Computed values

## monoclinic Sr₅S₄Se (100) surface [C2/m], d_slab = 18.4 Å
LDA results
calculated smallest direct gap: 1.234 eV

## trigonal Rb₂MgFeH₆ [P-3m1]
r2SCAN results
calculated smallest direct gap: 2.024 eV

## CaMgS2 [Cmcm]
rSCAN results
calculated smallest direct gap: 3.567 eV

## HgZnS2 [Pmc21], (010) surface, 6.9 Å film
HSEsol results
calculated smallest direct gap: 2.252 eV

## half-Heusler LuPtSb [F-43m], (110) surface, 6.8 Å film
HISS results
calculated smallest direct gap: 0.521 eV

## orthorhombic Sc₂TiO₅ (001) surface [Cmcm], d_slab = 10.0 Å
HSE03 results
calculated smallest direct gap: 5.195 eV

## orthorhombic YWN₃ (100) surface [Ama2], d_slab = 7.5 Å
r2SCAN results
calculated smallest direct gap: 2.649 eV

## SnSiGe2 [Imm2], (110) surface, 7.8 Å film, hydrogen-capped
HSE06 results
calculated smallest direct gap: 2.376 eV

## SiTe [C2]
rVV10 results
remark: doubtful: the gap is so narrow that the bands may be crossed or inverted
calculated smallest direct gap: 0.367 eV

## Ga3N2P [Imm2], (100) surface, 5.1 Å film
r2SCAN+D3(BJ) results
calculated smallest direct gap: 1.823 eV

## monoclinic PtS₂Cl₂ [C2/m], 2D form, number of layers: 4
LDA results
calculated smallest direct gap: 0.688 eV

## Fr5HF4 [I4/m]
HISS results
calculated smallest direct gap: 4.781 eV

## orthorhombic Zr₂S₃Se [Pmn2₁], 2D form, number of layers: 4
HSE06+D3 results
calculated smallest direct gap: 1.492 eV

## trigonal LiLuSTe [P3m1]
TASK results
calculated smallest direct gap: 3.824 eV

## InGeS3 [C2/m], sheet, 1 layer
PBEsol+D3(BJ) results
calculated smallest direct gap: 1.189 eV

## Ge2BiSb3Te8 [Pm]
HSE06@PBE results
calculated smallest direct gap: 0.452 eV

## LiBaBi [P4/nmm], (100) surface, 10.0 Å film
HSE06 results
calculated smallest direct gap: 1.028 eV

## CuGaTe2 [P3m1], (11-20) surface, 8.5 Å film
r2SCAN results
calculated smallest direct gap: 0.741 eV
observed: bulk CuGaTe2 (chalcopyrite, I-42d): band gap 1.18 eV

## orthorhombic BaO₆Cl₂ (010) surface [Fdd2], d_slab = 10.0 Å
HSE06 results
calculated smallest direct gap: 7.106 eV

## monoclinic GeSb₂SeTe₃ [Pm], 2D form, 1-layer
HSE06@PBE results
calculated smallest direct gap: 0.985 eV

## monoclinic MgPbBr₄ [P2/m], 2D form, 1-layer
TASK results
calculated smallest direct gap: 5.102 eV

## tetragonal InGa₂Al₂P₅ [I-4m2]
HSE06 results
calculated smallest direct gap: 2.082 eV

## Cs2TlSb [Imm2], (010) surface, 9.4 Å film
TASK results
calculated smallest direct gap: 0.753 eV

## La2ZnPtO6 [R-3], (11-20) surface, 5.7 Å film
HSE06 results
calculated smallest direct gap: 2.040 eV

## CsNaSb [I4/mmm]
r2SCAN+rVV10 results
calculated smallest direct gap: 0.311 eV

## trigonal Si₅C₃ (11-20) surface [P3m1], d_slab = 6.3 Å
HSE06 results
calculated smallest direct gap: 0.270 eV

## rhombohedral HfAuN (11-20) surface [R-3m], d_slab = 10.5 Å
HSE06 results
calculated smallest direct gap: 0.608 eV

## monoclinic Sn₂Si₅ (001) surface [C2/m], 9.2 Å layer with hydrogen surface passivation
HSE06 results
calculated smallest direct gap: 1.378 eV
surface energy relative to the bulk and H2 molecules: 0.349 J/m²

## trigonal Cs₂PbF₆ (10-10) surface [P-3m1], d_slab = 11.1 Å
HISS+SOC results
calculated smallest direct gap: 6.876 eV

## monoclinic MgAg₂SiSSe₃ (010) surface [Cm], d_slab = 16.2 Å
SCAN+rVV10 results
calculated smallest direct gap: 1.650 eV

## LiAuH2 [R-3m], (11-20) surface, 11.0 Å film
HSE12 results
remark: doubtful: the k-points may have missed a band edge, or a crossing of bands
calculated smallest direct gap: 2.183 eV

## orthorhombic BeZnTe₂ (010) surface [Pmc2₁], d_slab = 21.4 Å
HSE06 results
calculated smallest direct gap: 2.733 eV